Simulation summary

[r2SCAN meta-GGA] tetragonal La4Ni3O10, V_{O}^× defect: total magnetic moment change ΔM upon vacancy formation = -0.22 Bohr magnetons
[r2SCAN meta-GGA] monoclinic Cu4Al4(SO4)7(SeO4) in Cm, (20-1) facet: γ_surf = 0.43 J/m^2
[r2SCAN, harmonic] orthorhombic ErCo2In in Pmma: largest vibrational wavenumber at the Brillouin-zone centre (r2SCAN, LO shift omitted) = 274 1/cm, highest r2SCAN phonon frequency = 282 1/cm
[an optimally tuned hybrid (PBE-based)] trigonal SrBi2O6 in P-31m: tuned short-range exact-exchange admixture = 20.4 %, Wannier spread Ω of the orbital used for tuning = 0.95 Å²
[r2SCAN+rVV10] (101) tetragonal Th2In surface in I4/mcm: γ_surf = 1.36 J/m^2
[DFT (PBEsol)] rhombohedral MnBe2Si in R3m: ρ = 4.15 g/cm^3, formation energy with respect to competing phases = 258 meV atom⁻¹, total DOS at the Fermi energy = 0.26 per eV per atom
[r2SCAN meta-GGA] orthorhombic MgIrGa in I2_12_12_1: heat of formation = -0.51 eV atom⁻¹
[HSE06 hybrid DFT] tetragonal LiAg7Ta4Nb4O24 in I4mm: calculated band gap = 2.88 eV
[r2SCAN, against HSE06's band edges] La2O2(O2) in C2/m, interstitial Be: defect donor level below the conduction band edge = 3.49 eV, deepest defect level measured from the nearest band edge = 1.79 eV
[r2SCAN meta-GGA] tetragonal CsZn4As3 in P4/mmm: bulk modulus = 38 GPa
[r2SCAN meta-GGA] (20-1) monoclinic Hf2MnSi2 surface in C2/m: γ_surf = 1.93 J/m^2
[r2SCAN meta-GGA] orthorhombic LaAl5 in Cmcm: bulk modulus = 73 GPa
[r2SCAN meta-GGA] sulvanite-type Cu3TaSe4 in P-43m: rigidity modulus = 24 GPa, Young's modulus of elasticity = 60 GPa
[r2SCAN meta-GGA] tetragonal Pd3Cu2 in P4/mmm (remark: the magnetic order is undecided): maximum local moment m_max = 0.10 Bohr magnetons, net magnetization = 0.02 T, magnitude of the spin polarisation of the Fermi-level density of states = 21 %, energy of the lowest non-ferromagnetic order relative to the ferromagnetic state = 0.0 meV per magnetic atom
[r2SCAN meta-GGA] orthorhombic NdMn4Si2 in Cmmm: ρ = 5.80 g/cm^3, formation energy with respect to competing phases = 28 meV atom⁻¹, total DOS at the Fermi energy = 0.59 per eV per atom
[r2SCAN+rVV10] Rb4OBr2 in P-62m: ρ = 3.63 g/cm^3, formation energy with respect to competing phases = 20 meV atom⁻¹, cohesive energy per atom = 2.92 eV atom⁻¹